First-principles data

When A15 V3Pd (space group Pm-3n) is calculated with AM05, the electronic density of states near the Fermi level (within about 0.2 eV) is 1.623 states/eV per atom.
When trigonal In3Ag2Co2Sb3 (space group P3m1) (-2.4% uniaxial strain parallel to [1-100]) is calculated with r²SCAN+SOC, the electronic density of states near the Fermi level (within about 0.2 eV) is 0.499 states/eV per atom, the energy difference ΔE with respect to the unstrained lattice is 2.195 meV per atom and the applied uniaxial stress (σ > 0 for tension) is -1.456 GPa.
When tetragonal AgCuHgPbS4 (space group I-4) is calculated with WC, the electronic density of states near the Fermi level (within about 0.2 eV) is 0.183 states/eV per atom.
We ran TPSS on tetragonal Si5C3 (space group P-4m2) (external pressure of 1.5 GPa) (remark: doubtful) and found that its electronic density of states near the Fermi level (within about 0.2 eV) is 0.231 states/eV per atom.
We ran LAK on tetragonal Hf4CrCN4 (space group I4mm) and found that its electronic density of states near the Fermi level (within about 0.2 eV) is 0.236 states/eV per atom, its degree of spin polarisation around EF is 10.67 % and its maximum site-projected spin moment is 3.151 μB.
We ran r2SCAN on tetragonal ordered Hf0.5Zr0.5ZnGa2 (space group I4/mmm) (biaxial ε∥ = +1%, (110) plane) and found that its electronic density of states near the Fermi level (within about 0.2 eV) is 0.242 states/eV per atom, its energy difference ΔE with respect to the unstrained lattice is 2.340 meV per atom and its average in-plane stress (tensile positive) is 2.370 GPa.
We ran rVV10 on Mg2Pd6B (space group Fm-3m) and found that its electronic density of states near the Fermi level (within about 0.2 eV) is 0.353 states/eV per atom.
When SnBiAs2 (space group R3m) is calculated with LDA, the electronic density of states near the Fermi level (within about 0.2 eV) is 0.432 states/eV per atom and the mean magnitude of the group velocity on the Fermi surface is 7.826 10⁵ m/s.
We ran WC on KCu4Bi3 (space group P4/mmm) and found that its electronic density of states near the Fermi level (within about 0.2 eV) is 0.252 states/eV per atom.
We ran r2SCAN on CSi4 (space group Imm2) and found that its electronic density of states near the Fermi level (within about 0.2 eV) is 0.047 states/eV per atom, its Hill-averaged shear modulus GH is 89.18 GPa, its Young's modulus (Voigt–Reuss–Hill average) is 213.4 GPa, its Hill-averaged Poisson ratio is 0.197, its Vickers hardness (empirical model) is 13.47 GPa and its longitudinal sound speed in the polycrystalline material is 9.440 km s⁻¹.
When cubic Nb6GaBi (space group Pm-3) is calculated with r2SCAN (remark: doubtful: the average over energy may be far from the value at the Fermi level itself, and can even change the other way), the electronic density of states near the Fermi level (within about 0.2 eV) is 1.329 states/eV per atom.
We ran LDA on tetragonal CsRbNbCl4Br2 (space group I-4m2) (-1.5% uniaxial strain parallel to [001]) and found that its electronic density of states near the Fermi level (within about 0.2 eV) is 1.155 states/eV per atom.
When orthorhombic WIr2Co (space group Ama2) is calculated with HSE06, the electronic density of states near the Fermi level (within about 0.2 eV) is 0.534 states/eV per atom.
We ran LAK on orthorhombic Ti4MoSi3 (space group Cmmm) and found that its electronic density of states near the Fermi level (within about 0.2 eV) is 0.797 states/eV per atom.
When orthorhombic MnNi (space group Cmmm) is calculated with LDA+SOC (remark: doubtful), the electronic density of states near the Fermi level (within about 0.2 eV) is 1.039 states/eV per atom, the maximum site-projected spin moment is 2.597 μB and the largest single-atom μ_orb (magnitude) is 0.020 μB.
When hexagonal Ta6PtAl2 (space group P-62m) is calculated with WC, the electronic density of states near the Fermi level (within about 0.2 eV) is 0.504 states/eV per atom.
We ran PBEsol on tetragonal Cr4Fe2PtNi3 (space group P4mm) (remark: doubtful) and found that its electronic density of states near the Fermi level (within about 0.2 eV) is 1.262 states/eV per atom, its degree of spin polarisation around EF is 36.31 % and its maximum site-projected spin moment is 1.390 μB.
We ran LAK on tetragonal V2Cr3 (space group I4/mmm) (biaxial ε∥ = -1%, (001) plane) and found that its electronic density of states near the Fermi level (within about 0.2 eV) is 0.650 states/eV per atom.
When Mo4CrMn3 (space group P4/mmm) (+3% biaxial strain in the (001) plane) is calculated with r2SCAN (remark: doubtful), the electronic density of states near the Fermi level (within about 0.2 eV) is 0.907 states/eV per atom, the degree of spin polarisation around EF is 41.73 %, the maximum site-projected spin moment is 2.923 μB, the energy difference ΔE with respect to the unstrained lattice is 16.59 meV per atom and the average in-plane stress (tensile positive) is 6.470 GPa.
We ran TASK on rhombohedral ZrIrNiSn (space group R3m) (-2.4% uniaxial strain parallel to [11-20]) and found that its electronic density of states near the Fermi level (within about 0.2 eV) is 0.599 states/eV per atom and its mean magnitude of the group velocity on the Fermi surface is 3.955 10⁵ m/s.
When tetragonal Ti3Fe2Pd (space group P4/mmm) (+3% biaxial strain parallel to (001), zero out-of-plane strain) is calculated with PBEsol, the electronic density of states near the Fermi level (within about 0.2 eV) is 0.832 states/eV per atom, the energy difference ΔE with respect to the unstrained lattice is 28.61 meV per atom and the average in-plane stress (tensile positive) is 10.96 GPa.
When Pt2SSeTe2 (space group R3m) is calculated with BEEF-vdW, the electronic density of states near the Fermi level (within about 0.2 eV) is 0.466 states/eV per atom.
When rhombohedral FePd4Si2 (space group R-3m) (cell parameters taken from FeRh4Si2) is calculated with BLYP, the electronic density of states near the Fermi level (within about 0.2 eV) is 0.611 states/eV per atom, the degree of spin polarisation around EF is -45.03 % and the maximum site-projected spin moment is 2.558 μB.
We ran HSE06 on orthorhombic ZrCoNiCu (space group Pmmm) and found that its electronic density of states near the Fermi level (within about 0.2 eV) is 0.150 states/eV per atom, its mean magnitude of the group velocity on the Fermi surface is 4.456 10⁵ m/s, its Hill-averaged shear modulus GH is 80.13 GPa, its Young's modulus (Voigt–Reuss–Hill average) is 208.4 GPa, its Hill-averaged Poisson ratio is 0.300 and its longitudinal sound speed in the polycrystalline material is 5.683 km s⁻¹.